## CH₂OH(ads) → CHOH(ads) + H(ads) on the Ir(111) surface
RPBE//rev-vdW-DF2 results
remark: not checked against measurements
ΔE_rxn (species adsorbed separately): -0.43 eV

## Ru(OH)(ads) → RuO(ads) + H(ads) on the Ru(101̄5) surface
r2SCAN+rVV10//rev-vdW-DF2 results
remark: this method puts whole depositions too far uphill
ΔE_rxn (species adsorbed separately): -0.46 eV

## AlFI₂* → AlFI* + I* on Al/Ni-terminated NiAl(110)
RPBE//rev-vdW-DF2 results
remark: this method puts whole depositions too far uphill; a bond is so stretched that an adsorbate may be little more than its pieces
ΔE_rxn (species adsorbed separately): -0.14 eV

## the reaction Hf(NH2)Cl* → Hf(NH)Cl* + H* on Hf/N-terminated HfN(100)
RPBE//rev-vdW-DF2 results
remark: this method puts whole depositions too far uphill; the program warned about an electronic state
ΔE_rxn (species adsorbed separately): -0.42 eV